Simulation summary

Crystal  Case  Functional  Remark  Result
uncovered (111) face of CoSi₂ with a terminal silicon–cobalt–silicon trilayer  O atom (bonded to H and C, and to Si of the surface) of intact adsorbed EtOH, surface concentration Γ = 0.91 nm⁻²  r²SCAN on r²SCAN+rVV10 geometries  -  ground-state Bader charge of O -1.33 e; net Bader charge of the core-ionized oxygen atom, core-hole charge included -0.91 e; increase in the adsorbate's Bader electron population with the core hole (an overestimate of the charge transfer) 0.41
amorphous Al2O3 between W(110) electrodes with 6.2 more O per nm²  O atom (bonded to 3 Al at 1.75 to 1.83 Å; 3.3 Å into the amorphous Al2O3 from the electrode's outer plane) in a stack  DFT (r2SCAN)  one small model of the interface; the stack has a lower, rebuilt form  ground-state Bader charge of O -1.74 e; number of electrons gained by the core-ionized atom in bands within ~1 eV of EF -0.01
Mo(110), with half a layer of O in threefold hollows (2×1)  surface O atom (bonded to 3 Mo, and to Ru of the adsorbate; 0.1 Å above the adsorbate-free surface's top heavy atom) beside reacted tricarbonyl(2,3-dimethylbutadiene)ruthenium (split into C8H10O2Ru (on Mo and O) and CO (on Mo)), coverage 0.89 per nm²  r²SCAN on r²SCAN+rVV10 geometries  other products may be lower  ground-state Bader charge of O -1.11 e; net Bader charge of the core-ionized oxygen atom, core-hole charge included -0.77 e
cubic indium(III) oxide  substitutional Te impurity at the O site (TeO), charge state 0  DFT (r2SCAN)  -  net atomic charge from Bader analysis for one O atom 4.3 Å from the center of the defect -1.27 e; net atomic charge from Bader analysis for one O atom 4.4 Å from the center of the defect -1.27 e; net atomic charge from Bader analysis for one O atom 4.6 Å from the center of the defect -1.28 e
bixbyite yttria  substitutional Cl impurity at the O site (ClO), charge state +1  DFT (r2SCAN)  -  net atomic charge from Bader analysis for one O atom 3.3 Å from the center of the defect -1.46 e; net atomic charge from Bader analysis for one O atom 3.5 Å from the center of the defect -1.46 e; net atomic charge from Bader analysis for one O atom 3.6 Å from the center of the defect -1.46 e; average Bader charge of 2 O atoms 3.7 Å from the defect center -1.46 e; net atomic charge from Bader analysis for one O atom 4.4 Å from the center of the defect -1.45 e; net atomic charge from Bader analysis for one O atom 4.6 Å from the center of the defect -1.45 e
α-cristobalite SiO2(101) with 4.9 single silanols per nm²  O atom (in C6H17HfN2O2; bonded to H, O and Hf; donating an H bond to O) of the adsorbed product of the step O-Hf(NEtMe)3* + H2O2 → O-Hf(NEtMe)2(OOH)* + HNEtMe (earlier: Hf(NEtMe)4 binds at O-H and loses NEtMe as HNEtMe), coverage 0.61 per nm²  r²SCAN on r²SCAN+rVV10 geometries  the product may have lower forms  ground-state Bader charge of O -0.73 e
amorphous InGaZnO4 with 6.9 OH per nm²  surface O atom (bonded to H and Ga, and to W of the adsorbate; donating an H bond to O; 1.4 Å below the adsorbate-free surface's top heavy atom) beside the adsorbed product of the step O-WF5* + H2O → O-WF4(OH)* + HF (earlier: WF6 binds at O-H and loses F as HF), coverage 0.86 per nm²  r²SCAN on r²SCAN+rVV10 geometries  one small patch, and a learned potential made the glass; the surface is metastable, as it has a lower form; the product may have lower forms  ground-state Bader charge of O -1.22 e; net Bader charge of the core-ionized oxygen atom, core-hole charge included -0.82 e
fluorinated (-111) face of monoclinic-phase HfO₂ carrying 18.3 fluorine atoms per square nanometer  O atom (bonded to C, and to Hf of the surface) of intact adsorbed Mo(CO)6, surface concentration Γ = 0.76 nm⁻²  r²SCAN on r²SCAN+rVV10 geometries  the surface is metastable, as it has a lower form; a bond of the surface opens  ground-state Bader charge of O -1.22 e; net Bader charge of the core-ionized oxygen atom, core-hole charge included -0.75 e; increase in the adsorbate's Bader electron population with the core hole (an overestimate of the charge transfer) 0.08